Computed values

crystal  symmetry  system  theory  result  measured
KAsF6  C2/m  -  HSE06  lattice parameter a 7.954 Å; unit-cell edge length b 7.782 Å; c lattice constant 5.232 Å; calculated density 2.910 g/cc; nearest-neighbor distance averaged over all atoms 1.869 Å; conventional-cell β 126.5 degrees  -
AlRhIrTi  Imm2, orthorhombic  -  r2SCAN  lattice parameter a 4.121 Å; unit-cell edge length b 4.123 Å; c lattice constant 6.653 Å; calculated density 10.87 g/cc; nearest-neighbor distance averaged over all atoms 2.648 Å; average bond length from Ir to its 12 closest atoms 2.737 Å  -
VHf2Se3Te3  Cm, monoclinic  -  r2SCAN+D3(BJ)  lattice parameter a 19.53 Å; unit-cell edge length b 3.752 Å; c lattice constant 6.536 Å; calculated density 7.127 g/cc; nearest-neighbor distance averaged over all atoms 2.671 Å; conventional-cell β 90.83 degrees  -
B2 RuTi  Pm-3m, cubic  Na replacing Ti, 1-in-16 replacement  r2SCAN  lattice parameter a 3.070 Å; average distance from the dopant site to its 8 nearest neighbors 2.733 Å; atomic volume change ΔΩ/Ω0 0.275 %  -
matlockite-type BaFCl  P4/nmm, tetragonal  -  r2SCAN  lattice parameter a 4.400 Å; c lattice constant 7.228 Å; calculated density 4.551 g/cc; nearest-neighbor distance averaged over all atoms 2.839 Å; minimum nearest-neighbour distance 2.649 Å  a = 4.394 Å (PbFCl type), density = 4.51 g/cm³ (tetragonal, 291 K)
SrNb2O6  C2/m  S substituting for O (site 1 of 3), 1 in 18  r2SCAN  lattice parameter a 10.16 Å; unit-cell edge length b 3.848 Å; c lattice constant 7.863 Å; mean distance between the dopant and the closest atom 2.266 Å; atomic volume change ΔΩ/Ω0 4.266 %  -
Mg2Ir3Zn3  Amm2  -  r2SCAN  lattice parameter a 2.866 Å; unit-cell edge length b 11.85 Å; c lattice constant 6.999 Å  -
Pd2NbTiSi2  Pmn2_1, orthorhombic  As replacing Si (next to 2 Nb, 4 Pd and 3 Ti), x_As = 25%  r2SCAN  lattice parameter a 3.787 Å; unit-cell edge length b 6.431 Å; c lattice constant 7.453 Å; average distance from the dopant site to its 9 nearest neighbors 2.628 Å; atomic volume change ΔΩ/Ω0 1.582 %  -
Zn5MgS3Se3  Cm, monoclinic  P replacing S (next to 2 Mg and 2 Zn), x_P = 16.7%  r2SCAN  lattice parameter a 14.71 Å; unit-cell edge length b 3.903 Å; c lattice constant 9.442 Å; average distance from the dopant site to its 4 nearest neighbors 2.391 Å; atomic volume change ΔΩ/Ω0 0.378 %  -
VTaO5  Pnma, orthorhombic  Ru replacing Ta, 1-in-4 replacement  r2SCAN  lattice parameter a 11.84 Å; unit-cell edge length b 5.528 Å; c lattice constant 6.925 Å; average distance from the dopant site to its 6 nearest neighbors 1.918 Å; atomic volume change ΔΩ/Ω0 -2.036 %  -
TiPt2Ga  P63/mmc  -  r2SCAN  lattice parameter a 4.212 Å; c lattice constant 8.344 Å; calculated density 13.15 g/cc; nearest-neighbor distance averaged over all atoms 2.601 Å; minimum nearest-neighbour distance 2.542 Å  -
Cr3Si-type NiV3  -  Sb replacing Ni, x_Sb = 25%  r2SCAN  lattice parameter a 4.715 Å; average distance from the dopant site to its 12 nearest neighbors 2.724 Å; atomic volume change ΔΩ/Ω0 5.223 %  -
Ta (tantalum)  Im-3m, cubic  substitutional Hf impurity, 1-in-32 replacement  r2SCAN  lattice parameter a 3.315 Å; average distance from the dopant site to its 8 nearest neighbors 2.919 Å; atomic volume change ΔΩ/Ω0 0.545 %  -
ScY5N6  C2/m, monoclinic  -  HSE06  lattice parameter a 5.904 Å; unit-cell edge length b 10.23 Å; c lattice constant 5.901 Å; calculated density 5.670 g/cc; nearest-neighbor distance averaged over all atoms 2.377 Å; conventional-cell β 109.5 degrees  -
BiSrF5  C2/c, monoclinic  -  HSE06  lattice parameter a 4.382 Å; unit-cell edge length b 16.09 Å; c lattice constant 5.848 Å; calculated density 6.318 g/cc; nearest-neighbor distance averaged over all atoms 2.382 Å; conventional-cell β 93.22 degrees  -
CuNi2Ge4  R-3m, rhombohedral  -  r2SCAN  lattice parameter a 3.828 Å; c lattice constant 24.41 Å; calculated density 7.578 g/cc; nearest-neighbor distance averaged over all atoms 2.404 Å; minimum nearest-neighbour distance 2.370 Å  -